Q: What does rev-vdW-DF2 give for the decomposition of surface-bound AlHCl₂ to surface-bound AlCl₂ and hydrogen adatom on Ir(111)?
A: The Al-H bond length in the transition state (breaking bond) is 2.95 Å, the ν_imag of the transition state (magnitude, slab frozen) is 208 cm^-1, the net QTAIM charge on the adsorbate in the transition state is 0.68 e and the ZPE correction to the forward barrier is -0.08 eV.